DFT results

According to r²SCAN, Y₂Ir₂In in Immm (-3% biaxial strain in the (100) plane) has a maximum first-shell bond length around iridium of 3.178 Å and a lattice strain Δd/d0 of the (100) planes of 3.066 %.
According to r²SCAN, Ir₅RhSi₄ in C2/m (+2.4% biaxial strain in the (001) plane) has a maximum first-shell bond length around iridium of 3.003 Å and a lattice strain Δd/d0 of the (001) planes of -1.249 %.
At the r²SCAN level, CoIrGe₂ in Pmn2₁ (-1% uniaxial strain along [010]) shows a maximum first-shell bond length around iridium of 3.123 Å and a mean ε_trans of 0.537 %.
At the r²SCAN level, Ir₂CoNi in C2/m (+0.75% uniaxial strain along [100]) shows a maximum first-shell bond length around iridium of 2.663 Å and a mean ε_trans of -0.153 %.
At the PBEsol level, B19 MoIr in Pmma (+2% biaxial strain in the (001) plane) shows a maximum first-shell bond length around iridium of 2.800 Å and a lattice strain Δd/d0 of the (001) planes of -1.222 %.
According to r²SCAN, Ir₂In₂B in Immm has a maximum first-shell bond length around iridium of 2.121 Å.
According to r²SCAN, YRuIr in Imma (+3% biaxial strain in the (001) plane) has a maximum first-shell bond length around iridium of 2.783 Å and a lattice strain Δd/d0 of the (001) planes of -3.594 %.